DFT results

hexagonal AgMg3 [P63/mmc] by r2SCAN → electron transport relaxation time τtr at 300 K (Drude model, r2SCAN, incl. any SOC correction) 20.7 fs, r2SCAN Ziman electron-phonon resistivity at 77 K, SOC-corrected where applicable 0.72 μΩ-cm, ωp (r2SCAN + SOC correction, if any) 7.24 eV, relative increase in electron-phonon resistivity with temperature at 300 K in r²SCAN (spin-orbit correction included, if any) 0.366 % per K, resistivity anisotropy ρ_max/ρ_min 1.13, electron-phonon resistivity at 300 K along the direction of highest conductivity 4.16 μΩ-cm